{"formula": "V3B4", "sg": "Immm", "xc": "r2SCAN meta-GGA", "surface energy of the lowest termination of the easiest face at the B-rich limit [J/m²]": 3.05, "work function of the lowest termination of the easiest face at the B-rich limit [eV]": 4.72}